Computed values

- ZnInGaO4 in R3m, Si on Ga's site, ordered model, charge +1, no free-carrier scattering, 1e20 defects/cm³, 300 K, relaxation-time approximation: PBEsol (partly with r2SCAN force constants) + T-matrix and Boltzmann transport (remark: the same calculation in r2SCAN missed its lab check on dopants that give free carriers; the defect's scattering is probably a little low; the real, disordered material conducts heat much less well) vibrational frequency below which modes carry 50% of the phonon heat flux 1.6 THz, phonon mean free path at 50% cumulative thermal conductivity 200 nm